Computed values

[r2SCAN meta-GGA] CaSc2Rh3 (space group P4/mmm, No. 123) (remark: metallic, and in good metals electrons carry most of the heat): B/G = 2.29, longitudinal elastic wave velocity (v_l) = 5.10 km s⁻¹, v_t = 2.68 km s⁻¹, average sound speed v_avg = 3.00 km s⁻¹, Debye temperature T_D = 344 K, minimum lattice thermal conductivity = 0.86 W m⁻¹ K⁻¹
[r²SCAN+rVV10] olivine-type CaYbInS4: electron effective mass for density of states calculations = 17 mₑ, conduction band effective density of states N_c at 300 K = 1.7e+21 cm^-3, energy difference from the first conduction band to the next with the same spin = 0.00 eV, effective mass of a hole (m*_h) = 1.5 mₑ, density of states effective mass of holes = 2.0 mₑ, valence band effective density of states N_v at 300 K = 6.8e+19 cm^-3
[r2SCAN meta-GGA] LiLa3SnS7 (space group P63, No. 173): ΔE(VB1–VB2) = 0.02 eV
[r2SCAN meta-GGA] Nb2Mo2C3 (space group C2/m, No. 12): principal component of the electric field gradient at the niobium site = 5.51 ×10²¹ V/m², quadrupole asymmetry parameter for niobium = 0.37, Nb quadrupolar coupling constant C_Q (absolute value) = 42.6 MHz, highest ν_NQR(Nb) = 7.02 MHz, principal component of the electric field gradient at the molybdenum site = -7.09 ×10²¹ V/m², quadrupole asymmetry parameter for molybdenum = 0.03
[r²SCAN+rVV10] TlCuTe (space group P-6m2, No. 187): density of states at the Fermi level with spin-orbit coupling = 0.14 per eV per atom
[r2SCAN meta-GGA] Ba2CaAg6 (space group P6/mmm, No. 191): L* (CIELAB colour) = 82, a* = -2, yellowness (b*) = 5, metric chroma C*_ab = 5
[r²SCAN+rVV10] La2CoSe (space group Cmcm, No. 63): principal component of the electric field gradient at the cobalt site = -0.81 ×10²¹ V/m², quadrupole asymmetry parameter for cobalt = 0.84, Co quadrupolar coupling constant C_Q (absolute value) = 8.21 MHz, highest ν_NQR(Co) = 1.62 MHz, principal component of the electric field gradient at the selenium site = 1.70 ×10²¹ V/m², quadrupole asymmetry parameter for selenium = 0.18
[r2SCAN meta-GGA] Zr2NiSi (space group Amm2, No. 38): L* (CIELAB colour) = 77, a* = 4, yellowness (b*) = 8, metric chroma C*_ab = 9
[r2SCAN meta-GGA] Hf2MnZn6 (space group P-3m1, No. 164): Mn quadrupolar coupling constant C_Q (absolute value) = 11.7 MHz, highest ν_NQR(Mn) = 3.48 MHz, principal component of the electric field gradient at the zinc site = 2.09 ×10²¹ V/m², quadrupole asymmetry parameter for zinc = 0.20, Zn quadrupolar coupling constant C_Q (absolute value) = 6.17 MHz, highest ν_NQR(Zn) = 1.84 MHz
[r2SCAN meta-GGA] Ta6CrMn5 (space group Cmmm, No. 65): formation enthalpy = -0.09 eV/atom
[r2SCAN meta-GGA] La3Pd2Pt2Ge4 (space group Immm, No. 71): La 5d partial density of states at the Fermi level per eV per La atom = 0.81, La 4f partial density of states at the Fermi level per eV per La atom = 0.091, Pd 4d partial density of states at the Fermi level per eV per Pd atom = 0.21, Pt 5d partial density of states at the Fermi level per eV per Pt atom = 0.46, Ge 4s partial density of states at the Fermi level per eV per Ge atom = 0.025, Ge 4p partial density of states at the Fermi level per eV per Ge atom = 0.50
[r2SCAN meta-GGA] TiV2Ir (space group F-43m, No. 216): ε_2^inter(0.5 eV) = 62, ε_2^inter(0.75 eV) = 47, ε_2^inter(1 eV) = 39, ε_2^inter(1.25 eV) = 33, ε_2^inter(1.5 eV) = 36, ε_2^inter(2 eV) = 33